Computed values

Compound & Case & Theory & Remark & Result \\
\hline
α-cristobalite SiO2(101) with 4.9 single silanols per nm² & Hf atom (in C3H10HfNO2; bonded to 2 O and N, and to 2 O of the surface) of the adsorbed product of the step O-Hf(NEtMe)2(OH)* + H2O → O-Hf(NEtMe)(OH)2* + HNEtMe (earlier: Hf(NEtMe)4 binds at O-H and loses NEtMe as HNEtMe, then H2O replaces the grafted group's NEtMe with OH, releasing HNEtMe), coverage 0.61 per nm² & PBEsol ΔSCF on r2SCAN+rVV10 geometries & its lab check passed, but had no case like this; its calibration, in a metal, may not carry over; the product may have lower forms; less sure for a transition metal in a compound & hafnium 4f7/2 ionisation energy referred to the adsorbate-free surface's vacuum level after calibration against a single measured line 21.84 eV \\
Si3N4 (amorphous, 4.3 NH2 + 4.3 NH per nm²) & Hf atom (in Cl3Hf; bonded to 3 Cl, and to 3 N of the surface) of the adsorbed product of the step N-H* + HfCl4 → N-HfCl3* + HCl, adsorption density 0.86 nm⁻² & HSE06 ΔSCF on r2SCAN+rVV10 geometries & its lab check passed, but had no case like this; one small patch, and a learned potential made the glass; the surface is metastable, as it has a lower form; its calibration, in a metal, may not carry over; the product may have lower forms; less sure, as electrons probably drifted into a level that the hole pulls down; less sure for a transition metal in a compound & hafnium 4f7/2 ionisation energy referred to the adsorbate-free surface's vacuum level after calibration against a single measured line 20.83 eV \\
bare monoclinic HfO2(-111) & surface Hf atom (bonded to 6 O, and to S of the adsorbate; 1.3 Å below the adsorbate-free surface's top heavy atom) beside reacted H2S (split into SH (on Hf) and H (on O)), coverage 0.76 per nm² & PBEsol ΔSCF on r2SCAN+rVV10 geometries & its lab check passed, but had no case like this; its calibration, in a metal, may not carry over; other products may be lower; less sure for a transition metal in a compound & hafnium 4f7/2 ionisation energy referred to the adsorbate-free surface's vacuum level after calibration against a single measured line 21.14 eV \\
bare (-111) surface of monoclinic ZrO2 & Hf atom (in Cl3Hf; bonded to 3 Cl, and to 2 O of the surface) of the adsorbed product of the step HfCl4 → HfCl3* + Cl*, adsorption density 0.75 nm⁻² & PBEsol ΔSCF on r2SCAN+rVV10 geometries & its lab check passed, but had no case like this; its calibration, in a metal, may not carry over; the product may have lower forms; less sure for a transition metal in a compound & hafnium 4f7/2 ionisation energy referred to the adsorbate-free surface's vacuum level after calibration against a single measured line 21.74 eV \\
TiN(111), with a full layer of NH in the places of the next N & Hf atom (in C6H18HfN3; bonded to 3 N, and to 3 N of the surface) of the adsorbed product of the step N-H* + Hf(NMe2)4 → N-Hf(NMe2)3* + HNMe2, coverage 1.08 per nm² & PBEsol ΔSCF on r2SCAN+rVV10 geometries & its lab check passed, but had no case like this; an idealized termination; its calibration, in a metal, may not carry over; the product may have lower forms; less sure for a transition metal in a compound & binding energy E_b of the hafnium 4f7/2 level with respect to the Fermi energy after calibration to one experimental line 15.26 eV \\
gaseous tetrakis(diethylamido)hafnium (Hf(NEt2)4) & Hf atom (bonded to 4 N), isolated gas-phase molecule & r2SCAN ΔSCF on r2SCAN+rVV10 geometries & its lab check passed, but lacked some of these elements; its calibration, in a metal, may not carry over; less sure for a transition metal in a compound & Hf 4f7/2 ionization potential (IP, relative to vacuum, aligned to one experimental line) 20.05 eV \\
clean C54-TiSi2(001) slab & Hf atom (bonded to 4 I, and to 2 Si and 2 Ti of the surface) of intact adsorbed HfI4, adsorption density 0.64 nm⁻² & RPBE ΔSCF on r2SCAN+rVV10 geometries & its lab check passed, but had no case like this; the thin slab distorts; the surface is metastable, as it has a lower form; its calibration, in a metal, may not carry over; less sure for a transition metal in a compound & binding energy E_b of the hafnium 4f7/2 level with respect to the Fermi energy after calibration to one experimental line 15.07 eV \\
Si(100)-(2×1):H with H–Si–Si–H dimers & Hf atom (in C12H30HfN3; bonded to 3 N, and to Si of the surface) of the adsorbed product of the step Si-H* + Hf(NEt2)4 → Si-Hf(NEt2)3* + HNEt2, adsorption density 0.85 nm⁻² & PBEsol ΔSCF on r2SCAN+rVV10 geometries & its lab check passed, but had no case like this; its calibration, in a metal, may not carry over; the product may have lower forms; less sure for a transition metal in a compound & hafnium 4f7/2 ionisation energy referred to the adsorbate-free surface's vacuum level after calibration against a single measured line 19.81 eV \\
Ir(111) with one fcc-bound O atom per four top-layer Ir atoms (2×2 periodicity) & Hf atom (bonded to 4 I, and to O and 2 Ir of the surface) of intact adsorbed HfI4, adsorption density 0.98 nm⁻² & RPBE ΔSCF on r2SCAN+rVV10 geometries & its lab check passed, but had no case like this; partly dissociated, with a bond stretched by over 18%; its calibration, in a metal, may not carry over; at best metastable, as a reacted form is lower; a bond of the surface opens; less sure for a transition metal in a compound & binding energy E_b of the hafnium 4f7/2 level with respect to the Fermi energy after calibration to one experimental line 14.99 eV \\
bare Ge(100) in the p(2×2) buckled-dimer reconstruction & Hf atom (in Cl3Hf; bonded to 3 Cl, and to 2 Ge of the surface) of the adsorbed product of the step HfCl4 → HfCl3* + Cl*, adsorption density 0.78 nm⁻² & PBEsol ΔSCF on r2SCAN+rVV10 geometries & its lab check passed, but had no case like this; its calibration, in a metal, may not carry over; the product may have lower forms; less sure, as electrons probably drifted into a level that the hole pulls down; less sure for a transition metal in a compound & hafnium 4f7/2 ionisation energy referred to the adsorbate-free surface's vacuum level after calibration against a single measured line 21.03 eV \\
bixbyite-phase In2O3(111) after hydroxylation, with 3.4 OH/nm² in bridging positions & Hf atom (in Cl3Hf; bonded to 3 Cl, and to 2 O of the surface) of the adsorbed product of the step O-H* + HfCl4 → O-HfCl3* + HCl, adsorption density 0.56 nm⁻² & r2SCAN ΔSCF on r2SCAN+rVV10 geometries & its lab check passed, but had no case like this; its calibration, in a metal, may not carry over; the product may have lower forms; less sure for a transition metal in a compound & hafnium 4f7/2 ionisation energy referred to the adsorbate-free surface's vacuum level after calibration against a single measured line 21.23 eV \\